Crystal & Case & Theory & Remark & Initial-state contribution to the Te 3d XPS binding-energy shift from the pristine crystal, averaged over 3 atoms 3.3 Å from the defect centre [eV] & Initial-state contribution to the Cd 3d XPS binding-energy shift from the pristine crystal, averaged over 3 atoms 4.2 Å from the defect centre [eV] & Initial-state contribution to the Cd 3d XPS binding-energy shift from the pristine crystal, averaged over 6 atoms 4.8 Å from the defect centre [eV] & Initial-state contribution to the Cd 3d XPS binding-energy shift from the pristine crystal, averaged over 3 atoms 5.7 Å from the defect centre [eV] & Te 3d initial-state CLS (binding-energy scale, perfect-crystal reference) of one atom at a distance of 5.9 Å from the defect centre [eV] \\
\hline
zinc-blende CdTe & vacancy–vacancy defect pair (Va$_{Cd}$–Va$_{Te}$), charge state 0 & r2SCAN & such values missed their lab check, which had only other elements & -0.53 & 0.45 & -0.17 & -0.26 & 0.24 \\